First-principles data

With HSE06 on r2SCAN+rVV10 geometries, we obtain for 3-layer MoS2 with AbA BaB AbA stacking (stacking order: bottom → top, anions: uppercase) (remark: not checked against measurements) a V_2 − V_1 (mean electrostatic potential at each layer's atoms, layers numbered from the bottom) of 6.1 mV and a V_3 − V_2 (mean electrostatic potential at each layer's atoms, layers numbered from the bottom) of -6.1 mV.

Calculations on a 3-layer stack of WS2 in AbA BaB AbA stacking (sites lettered from the bottom, anions in capitals) with optB86b-vdW (remark: not checked against measurements) yield a V_2 − V_1 (mean electrostatic potential at each layer's atoms, layers numbered from the bottom) of 7.0 mV and a V_3 − V_2 (mean electrostatic potential at each layer's atoms, layers numbered from the bottom) of -7.0 mV.

With rev-vdW-DF2 with spin-orbit coupling, we obtain for a 5-layer stack of WSe2 in AbA BcB AbA BcB CbC stacking (stacking order: bottom → top, anions: uppercase) (remark: not checked against measurements) a V_2 − V_1 (mean electrostatic potential at each layer's atoms, layers numbered from the bottom) of -40.2 mV, a V_3 − V_2 (mean electrostatic potential at each layer's atoms, layers numbered from the bottom) of 49.1 mV, a V_4 − V_3 (mean electrostatic potential at each layer's atoms, layers numbered from the bottom) of -50.7 mV and a V_5 − V_4 (mean electrostatic potential at each layer's atoms, layers numbered from the bottom) of -10.7 mV.